Simulation summary

With rev-vdW-DF2, we obtain for the band of the rock of SiH3 bonded to Ge (2 modes per cell) at the reacting site after the step SiH4(g) → SiH3* + H* (at two bonded surface atoms (bare Ge and bare Ge)) on Si(110) slab with H atoms on the remaining surface sites (1.3 nm² supercell) (remark: the product may have lower forms) an intensity-weighted mean harmonic frequency of 497 cm-1. With PBEsol at r2SCAN's lattice, we obtain for C on O's site next to N on O's site in alpha-quartz SiO2 (space group P3221) (charge 0, C1 symmetry, local vibrational mode: the 2nd highest of 2, shared by the defect's C and N, in a phonon gap) (remark: its lab check passed, but had no case like this) a harmonic frequency of 933 cm-1.